First-principles data

[r²SCAN] AgCuYLa in F-43m, no. 216: reflectance trough wavelength = 520 nm, R at the reflectance dip = 33 %
[r²SCAN] OsRbF8 in P4/nmm, no. 129: ΔEf = -2.09 eV per atom
[r²SCAN] CuYSe2 in P2/m, no. 10: ΔEf = -1.43 eV per atom
[r²SCAN] Au2PdIrBa8 in P2/m, no. 10, Ir-193 Moessbauer spectrometry: Ir Mössbauer shift δ (w.r.t. Ir metal) = 3.07 mm/s